Compound & Space group & Method & Magnetic moment [μ_B/atom] \\
\hline
Cr23C6-type Ni₂₃B₆ & - & r2SCAN & 0.00 \\
Ca₂La₂CuTi₃O₁₂ & P4/mmm, no. 123 & r2SCAN+U & 0.00 \\